Simulation summary

Formula & Case & Functional & Remark & Integrated IR absorption intensity per cell, polarised along the surface normal [km/mol] \\
\hline
α-cristobalite SiO2(101) with 4.9 single silanols per nm² & band of the Hf-O stretch of OH bonded to Hf (mixed with the bend of OH bonded to Hf; the higher in wavenumber of 2 such; one mode per cell) at the reacting site before the step Hf-O-H* + ZrCl4 → Hf-O-ZrCl3* + HCl (earlier: HfCl4 binds at O-H and loses Cl as HCl, then H2O replaces the grafted group's Cl with OH, releasing HCl (three times)), 1.6 nm² cell & rev-vdW-DF2 & not checked against measurements; less sure, as it couples to atoms that were held & 0.7 \\